At the PET-MAD-S 1.6 (machine-learned potential) level, Ga2Al3BN2As4 [Cm] shows an enthalpy of formation of -0.27 eV/atom.
According to optB86b-vdW, NbCoGe [P63mc] has an enthalpy of formation of -0.45 eV/atom.
Experimentally, ZnSiP2 (I-42d) has a formation enthalpy of -123.9 kJ/mol, or -0.321 eV/atom. At the r²SCAN level, chalcopyrite-type ZnSiP2 shows an enthalpy of formation of -0.40 eV/atom.
At the LDA level, WMoIrAl [F-43m] shows an enthalpy of formation of -0.26 eV/atom.